| Compound | System | Theory | Remark | k<sub>iz</sub> (Maxwellian, T<sub>e</sub> = 2 eV) [m³/s] | k<sub>iz</sub> (Maxwellian, T<sub>e</sub> = 3 eV) [m³/s] | k<sub>iz</sub> (Maxwellian, T<sub>e</sub> = 5 eV) [m³/s] | k<sub>iz</sub> (Maxwellian, T<sub>e</sub> = 10 eV) [m³/s] |
|---|---|---|---|---|---|---|---|
| gaseous GaH2(PH3) | name: dihydrido(phosphine)gallium | binary-encounter-Bethe (BEB) theory on Hartree-Fock orbitals with an ωB97M-V threshold | not checked against measurements | 9.8e-16 | 4.6e-15 | 2e-14 | 8e-14 |
| gaseous AlMe3(CO) | name: carbonyltrimethylaluminium | binary-encounter-Bethe (BEB) theory on Hartree-Fock orbitals with an ωB97M-V threshold | not checked against measurements | 4.2e-16 | 3.2e-15 | 2e-14 | 1.1e-13 |
| gaseous Mo(CNMe) | name: (methyl isocyanide)molybdenum | binary-encounter-Bethe (BEB) theory on Hartree-Fock orbitals with an ωB97M-V threshold | not checked against measurements; Hartree-Fock's electronic state may differ from DFT's; a ground state's spin is unsure | 1.3e-15 | 6.4e-15 | 2.8e-14 | 1.1e-13 |
| gaseous Mn(O2CH) | name: (formato)manganese | binary-encounter-Bethe (BEB) theory on Hartree-Fock orbitals with an ωB97M-V threshold | not checked against measurements; Hartree-Fock's electronic state may differ from DFT's | 5.3e-16 | 2.7e-15 | 1.2e-14 | 5.4e-14 |